DFT results

4H-SiC (P63mc), Mg on Si's site next to vanadium (V, which isn't a vacancy) on Si's site, 4H polytype, charge 0, spin 1/2, on the hexagonal site of Si and the quasi-cubic site of Si, about C1 symmetry; PBEsol on HSE06 geometries; total spin-up minus spin-down population of the C atoms: 0.89 electrons; total spin-up minus spin-down population of the Mg atoms: 0.05 electrons; total spin-up minus spin-down population of the Si atoms: 0.06 electrons; total spin-up minus spin-down population of the V atoms: 0.00 electrons